revPBE run on Cs2N2O3S3 in Pm, #6 (remark: doubtful) finished: mean electron effective mass = 1.35 m_e
revPBE+D3 run on Al2B2BaO7 in R32, #155, biaxially strained by +3% in the (0001) plane finished: mean electron effective mass = 0.55 m_e
optB88-vdW run on AlCsSeTe in Fmmm, #69, [010] axis strained uniaxially by +1.5% finished: mean electron effective mass = 0.42 m_e
PBE+U run on Mg2SnSiO6 in R3 finished: mean electron effective mass = 0.37 m_e
DFT-PBE run on Al2InN4Y in Cm, #8, using the YInGa2N4 cell parameters finished: mean electron effective mass = 0.16 m_e
DFT-PBEsol run on 2H-AlAuO2 in P63/mmc, #194, biaxially strained by -0.5% in the (0001) plane finished: mean electron effective mass = 0.53 m_e
PBE+D3(BJ) run on Se3As2S11 in P-1, +1.6% uniaxial strain along [001] (remark: doubtful) finished: mean electron effective mass = 0.58 m_e
WC run on Pb2ZrTiO6 in R3m, +1.6% biaxial strain in the (0001) plane finished: mean electron effective mass = 0.57 m_e
DFT-PBEsol run on N11Na3V6 in P4bm, #100, +3.6% (100) biaxial strain, out-of-plane dimension fixed finished: mean electron effective mass = 1.42 m_e
DFT-PBE run on SnSiO4 in Pmn21 finished: mean electron effective mass = 0.28 m_e
DFT-PBEsol run on HfSe8Zr3 in P1, #1 (remark: doubtful: the gap is so narrow that the bands may be inverted) finished: mean electron effective mass = 0.62 m_e
DFT-r2SCAN run on BiAl3O6 in R3 finished: mean electron effective mass = 0.63 m_e
DFT-PBE run on N4SiZr2 in I-42d, #122 finished: mean electron effective mass = 0.66 m_e
RPBE+D3 run on GaInSeTe in R3m, #160 finished: mean electron effective mass = 0.08 m_e
r2SCAN+rVV10 run on boron sulfide (B2S3) in R-3c, #167 finished: mean electron effective mass = 0.38 m_e
SCAN run on B2CaO6Pt in R-3, #148, biaxially strained by +0.5% in the (10-10) plane (remark: doubtful) finished: mean electron effective mass = 2.37 m_e